| crystal | symmetry | case | theory | remark | result |
|---|---|---|---|---|---|
| Au2Cu3 | Immm, No. 71 | - | HSE06 hybrid DFT | - | computed band gap 0.00 eV |
| Ge3IrLa2 | P6/mmm, No. 191 | Cu substituting for Ir, 1/4 substitution | HSE06 hybrid DFT | - | substitution energy 0.71 eV |
| InPtY2 | - | (110) film, ~10 Å thick, indexed on the ordered crystal's axes, outermost In replaced by Cd | r2SCAN meta-GGA | - | density of states within about 0.2 eV of the Fermi level 0.683 states/eV per atom |
| Co12HfSi8Ti | P-6m2, No. 187 | - | r2SCAN meta-GGA | - | energy of formation -0.49 eV per atom |
| LaRu2Ga2B | P4/mmm | Li substituting for Ga, 1 in 8 | r2SCAN meta-GGA | - | substitution energy 1.39 eV |
| α-Ti | P63/mmc | (10-11) surface, 19.8 Å film | TASK | - | density of states within about 0.2 eV of the Fermi level 1.002 states/eV per atom |
| Hf2Cu2SnSiAsP | I212121 | - | r2SCAN+SOC | doubtful: it includes the strain energy of another functional's geometry | energy of formation -0.50 eV per atom |
| CuGaSrZn2(010) | Imm2, No. 44 | d_slab = 8.5 Å | r2SCAN meta-GGA | - | density of states within about 0.2 eV of the Fermi level 0.633 states/eV per atom |
| AlCr5 | P4/mmm, No. 123 | - | MACE-MPA-0 (machine-learned potential) | - | shear modulus (Hill average) 103.7 GPa; Young's modulus (Hill average) 259.0 GPa; elastic constant C11 370.7 GPa; elastic constant C12 80.04 GPa; elastic constant C13 92.32 GPa; elastic constant C33 286.3 GPa |
| BrRhTe | C2/m, No. 12 | sheet, 2L | r2SCAN+D3(BJ)-ATM | - | electron affinity 4.43 eV |
| Al3AuRh2Zr3 | P-62m, No. 189 | - | r2SCAN meta-GGA | - | density of states within about 0.2 eV of the Fermi level 0.329 states/eV per atom |
| Te2Se | P63mc | - | HISS+SOC | - | computed smallest direct gap 0.577 eV |
| B2C2Sr | - | (100) film, approximately 8 Å in thickness, {110}-oriented in the parent tetragonal frame, aluminum in place of the outermost boron | DFT (PBEsol) | - | computed band gap 0.00 eV |
| Fe2LaSi | - | (11-20) film, ~8 Å thick, indexed on the ordered crystal's axes, outermost Fe replaced by Mn | DFT (PBEsol) | - | density of states within about 0.2 eV of the Fermi level 0.882 states/eV per atom; spin polarisation near the Fermi level -9.67 %; largest spin moment on one atom 2.425 μB |
| InLa5Te4 | I4/m, No. 87 | - | r2SCAN+D4 | - | density of states within about 0.4 eV of the Fermi level 0.489 states/eV per atom |
| Nb8V2Mo | - | (100) film, about 8 Å thick (on the ordered crystal's own axes) | mBEEF | - | work function 3.95 eV |
| Cu2ZnSiSTe3 | Cm | As substituting for Te (site 1 of 2), 1 in 12 | r2SCAN+D3(BJ)-ATM | - | substitution energy 0.58 eV |
| ordered Sn0.5Ge0.25Si0.25 | Pm, No. 6 | - | PET-OMAD-S (machine-learned potential) | - | energy of formation 0.10 eV per atom |
| β-MoSi2 | P6222 | Na substituting for Si, 1 in 18 | r2SCAN meta-GGA | - | substitution energy 2.78 eV |
| Bi3InSSeTe4 | Cm, No. 8 | - | rVV10 | - | volume 32.6 Å³ per atom |
| Cl2Cs2F4Pt | I4/mmm, No. 139 | K substituting for Cs, 1/8 substitution | DFT (PBEsol) | - | substitution energy 0.31 eV |
| ordered AlP0.5As0.5 | P-4m2, No. 115 | Si substituting for As, 1/8 substitution | DFT (PBEsol) | doubtful | net spin moment of the cell 0.329 μB; largest spin moment on one atom 0.055 μB |
| Mo3S4Se4Ta | Pm, No. 6 | sheet, 1 ML | HSE06+D3(BJ) | doubtful | work function 5.65 eV |
| Ca2Ga2LaZn2 | R-3m, No. 166 | neutral Ga-on-Zn antisite defect, 28-atom supercell, referenced to the pure elements | r2SCAN+SOC | doubtful: it includes the strain energy of another functional's geometry | defect formation energy -0.40 eV |